We ran r2SCAN on Fe₃Pt₅ in Ibam and found that its shear modulus is 75 GPa and its E is 203 GPa.
When CaV2O6 in C2/m is calculated with r2SCAN+rVV10, the shear modulus is 27 GPa and the E is 64 GPa.
We ran r2SCAN on CaLa3NiPd11 in Fmm2 and found that its shear modulus is 42 GPa and its E is 113 GPa.
We ran r2SCAN+rVV10 on MgTeO₄ in P2₁/c and found that its shear modulus is 98 GPa and its E is 242 GPa.
When CuCdO₂ in P2₁/c is calculated with r2SCAN+U, the shear modulus is 50 GPa and the E is 136 GPa.
When MnAl₄ in Im-3m is calculated with r2SCAN, the shear modulus is 60 GPa and the E is 144 GPa.
When Sr₂MnCrAsO₃ in P4/nmm is calculated with r2SCAN, the shear modulus is 61 GPa and the E is 149 GPa.
We ran r2SCAN on ZrNbSe in P4/nmm and found that its shear modulus is 38.8 GPa and its E is 96 GPa.
When La2TiO5 in Cmc21 is calculated with r2SCAN, the shear modulus is 40 GPa and the E is 104 GPa.
We ran r2SCAN+rVV10 on Ba₃Mn₂As₂Te₂ in I4/mmm and found that its shear modulus is 24 GPa and its E is 60 GPa.
We ran r2SCAN on FeAlSi in P4mm and found that its shear modulus is 84 GPa and its E is 202 GPa.
When CaSc₂O₄ in C2/m is calculated with r2SCAN, the shear modulus is 74 GPa and the E is 188 GPa.
When BaCr₄O₆ in P4/mmm is calculated with r2SCAN, the shear modulus is 98 GPa and the E is 246 GPa.
When Pd₂In in Pnma is calculated with r2SCAN+rVV10, the shear modulus is 40 GPa and the E is 111 GPa.
When NaCaBi in P4/nmm is calculated with r2SCAN, the shear modulus is 22 GPa and the E is 54 GPa.
When antipolar orthorhombic ZrO₂ is calculated with PBEsol, the shear modulus is 107 GPa and the E is 277 GPa. As measured, ZrO2 (monoclinic, P21/c) has a shear modulus of 96.3 GPa (polycrystal, 298 K). As measured, ZrO2 (phase not stated) has a Young's modulus of 200 GPa (ceramic, in tension).
When Fe₂Pd₃CuAl₆ in Immm is calculated with r2SCAN, the shear modulus is 69 GPa and the E is 179 GPa.
When ZrF₄ in P2₁/c is calculated with r2SCAN, the shear modulus is 42 GPa and the E is 112 GPa.
When Tl₂TeO₆ in Pbcn is calculated with r2SCAN+rVV10, the shear modulus is 42 GPa and the E is 114 GPa.
When CsFeO₂ in Pna2₁ is calculated with r2SCAN+U, the shear modulus is 18 GPa and the E is 47 GPa.
When Cr₆PdGa₄ in P4/mmm is calculated with r2SCAN, the shear modulus is 72 GPa and the E is 174 GPa.
We ran r2SCAN+rVV10 on Na₄CdO₃ in I-4m2 and found that its shear modulus is 28 GPa and its E is 73 GPa.
When CoIr in P4/mmm is calculated with r2SCAN, the shear modulus is 146 GPa and the E is 368 GPa.
We ran r2SCAN on Na₃HfRuO₆ in R-3c and found that its shear modulus is 34 GPa and its E is 87 GPa.
When Ni₂OsO₄ in I4₁/amd is calculated with r2SCAN+U, the shear modulus is 83 GPa and the E is 217 GPa.
When Cd₂SeI₂ in Cmc2₁ is calculated with r2SCAN+D4, the shear modulus is 7 GPa and the E is 19 GPa.
We ran PBEsol on ZrFe₄Si₂ in P4₂/mnm and found that its shear modulus is 108 GPa and its E is 274 GPa.
When Ag₂ZnSiS₄ in Pc is calculated with r2SCAN+rVV10, the shear modulus is 19 GPa and the E is 53 GPa.
We ran r2SCAN on BeMnF₆ in Cc and found that its shear modulus is 29 GPa and its E is 60 GPa.
When Mo₂Re₂H₃ in Pbam is calculated with r2SCAN, the shear modulus is 194 GPa and the E is 484 GPa.
When Mn₄CoNi₃As₄ in P-43m is calculated with r2SCAN, the shear modulus is 51 GPa and the E is 135 GPa.
When Cd₂AlAsS₂ in R3m is calculated with r2SCAN+rVV10, the shear modulus is 11 GPa and the E is 31 GPa.